crystal  case  functional  remark  core-level In 3d binding-energy shift (relative to its element's mean in the defect-free film) [eV]
amorphous InGaZnO_x (In/Ga/Zn molar ratio 5/1/3)  In atom (with a share of the trapped electrons; neighbours O at 2.08, 2.25 and 2.37 Å; nearest metal Zn at 2.81 Å; 2.73 Å from the defect) at interstitial H (charge -1; as a hydroxyl; nearest metals In at 2.3 Å, Zn at 2.5 Å, In at 2.5 Å, In at 2.7 Å and Zn at 3.0 Å)  LAK ΔSCF on r2SCAN geometries  not checked against measurements; a learned potential made the glass; metals trap two of the electrons, and in HSE06 such forms are almost never as stable as charge +1; includes a lasting rearrangement of the glass; without the cell's charged background, about 0.2 eV higher per unit of positive charge  -0.04